Calculated properties

Sn3Pt2S8Se2 (P3m1, no. 156), -0.5% uniaxial strain along [11-20] | DD-r2SCANH | calculated smallest direct gap: 2.168 eV
rock-salt SrSe (Fm-3m, no. 225), -3.6% biaxial strain in the (001) plane, other dimensions held | DFT-PBEsol | energy relative to the unstrained cell: 34.19 meV/atom | mean in-plane stress, positive in tension: -5.607 GPa
NaBaTeF (P4/nmm, no. 129) | PET-MAD-S 1.6 (machine-learned potential) | volume: 28 Å³/atom
NaCaSb (F-43m, no. 216), on the lattice of NaCaAs | DFT-r2SCAN | mean distance to the nearest neighbour: 2.997 Å | mean distance from the Sb site to its 8 nearest neighbours: 2.997 Å
In2Se (P-3m1, no. 164), -1.5% biaxial strain in the (11-20) plane, other dimensions held | HSEsol | calculated band gap: 0.0 eV
BaRu2BP (I4mm, no. 107) | DFT-PBEsol | density of states within about 0.2 eV of the Fermi level: 0.239 states/eV per atom | shear modulus (Hill average): 52.60 GPa | Young's modulus (Hill average): 133.2 GPa | elastic constant C11: 229.5 GPa | elastic constant C12: 76.28 GPa | elastic constant C13: 50.40 GPa
CdInPS (R3m), -2.4% uniaxial strain along [0001] | r2SCAN+D3(BJ) | calculated smallest direct gap: 1.250 eV
GaAl4N2As3 (R3m, no. 160), +0.75% biaxial strain in the (0001) plane | PET-MAD-S 1.6 (machine-learned potential) | energy relative to the unstrained cell: 1.090 meV/atom | mean in-plane stress, positive in tension: 1.313 GPa
Al2TeSe4 (I4/m, no. 87) | AK13 | electron effective mass: 0.84 m_e
ZnCd2C3N6 (C2/m, no. 12), -1% biaxial strain in the (010) plane | PET-MAD-S 1.6 (machine-learned potential) | energy relative to the unstrained cell: 1.614 meV/atom | mean in-plane stress, positive in tension: -2.131 GPa
V3Se2 (I4/mmm) | r2SCAN+rVV10 (remark: without LO-TO splitting) | highest zone-center phonon: 372 cm-1
ZrTi2Ni3Si3 (P3m1, no. 156), +1.5% biaxial strain in the (0001) plane | DFT-r2SCAN | strain normal to the (0001) plane: -0.964 %
Pd4NiAu (P4/mmm, no. 123) | LDA (VWN) (remark: doubtful) | magnetic moment: 0.3 μB/atom
Ge3S2Se4 (P3m1) | r2SCAN+rVV10 | formation energy: -0.2 eV/atom
Sc4SiSe3 (I4/mmm, no. 139), -1% uniaxial strain along [100] | DFT-PBEsol (remark: without LO-TO splitting) | highest zone-center phonon: 359 cm-1
famatinite InGa3As4, at 1.5 GPa | v2-sregTM | calculated smallest direct gap: 0.682 eV [measured: In0.25Ga0.75As (alloy, F-43m): band gap = 1.18 eV (film, strained on GaAs, optical measurement)]